First-principles data

compound & symmetry & case & method & theoretical E_gap [eV] \\
\hline
MoSSe & - & two-dimensional structure, uniaxial strain of +3.6% parallel to the shortest primitive vector, no Poisson relaxation & HSE06 & 1.68 \\
Ca2In3As3 & P4mm & - & LDA & 0.00 \\